Calculated properties

Ba3In4Al2 [C2/m] was studied in DFT (r2SCAN), where its R(450 nm) equals 47 %, its R(550 nm) equals 35 %, its R(633 nm) equals 28 % and its R(650 nm) equals 31 %.